{"formula": "zinc-blende ZnS", "sg": "F-43m", "case": "-1.5% uniaxial strain along [111]", "xc": "DFT-PBE", "calculated smallest direct gap [eV]": 1.978, "experimental value": "unstrained ZnS (cubic, F-43m): band gap 3.8 eV (single crystal)"}
{"formula": "CdZnS2", "sg": "P-4m2", "xc": "HSE06@PBE", "calculated smallest direct gap [eV]": 2.488}
{"formula": "HfSiC2", "sg": "R3m", "xc": "r2SCANh", "calculated smallest direct gap [eV]": 2.110}
{"formula": "rock-salt BaTe", "sg": "Fm-3m", "case": "-1% biaxial strain in the (110) plane", "xc": "GW (G0W0 from PBE)", "calculated smallest direct gap [eV]": 2.797}